Compound, Case, Method, Result
first-order saddle point for P diffusion into the stepped Ru(10-15) surface, "1.0 P/nm², most stable surface site ↔ most stable subsurface site at 2.15–4.3 Å depth", rev-vdW-DF2, vertical position of P above the clean surface's outermost atoms -4.14 Å; nearest-neighbor P–Ru distance 2.11 Å; q_Bader(P) 0.19 e
P absorbed interstitially just beneath the Ti5Si3(0001) surface with Si/Ti termination, "2.1 phosphorus atoms per nm², in the most stable of the sites lying 2.15 to 4.3 Å under the surface", rev-vdW-DF2, vertical position of P above the clean surface's outermost atoms -3.81 Å; nearest-neighbor P–Ti distance 2.36 Å; q_Bader(P) -1.48 e